Simulation summary

Hf0.5Zr0.5O2:Ce (6.25 cat%) in the monoclinic P21/c phase, Hf15Zr15Ce2O64 SQS supercell, one configuration, matched to the polar phase's (111) plane at -1% biaxial strain, own lowest-energy orientation by r2SCAN+rVV10 (remark: the monoclinic phase is strongly distorted) -> average QTAIM atomic charge of Ce 2.42 e, average QTAIM atomic charge of Hf 2.73 e, average QTAIM atomic charge of Zr 2.69 e, average QTAIM atomic charge of O -1.35 e
HfO2, tetragonal, S.G. P42/nmc, 6.25% of cation sites occupied by Ce, Hf30Ce2O64 SQS supercell, one configuration, matched to the polar phase's (111) plane at -2% biaxial strain, own lowest-energy orientation by r2SCAN+rVV10 (remark: the tetragonal cell is distorted, and is tetragonal only on average) -> average QTAIM atomic charge of Ce 2.42 e, average QTAIM atomic charge of Hf 2.73 e, average QTAIM atomic charge of O -1.35 e
ZrO2, tetragonal, S.G. P42/nmc, 6.25% of cation sites occupied by Ce, Zr30Ce2O64 SQS supercell, one configuration, matched to the polar phase's (001) plane at -2% biaxial strain, own lowest-energy orientation by r2SCAN+rVV10 -> average QTAIM atomic charge of Ce 2.41 e, average QTAIM atomic charge of Zr 2.70 e, average QTAIM atomic charge of O -1.34 e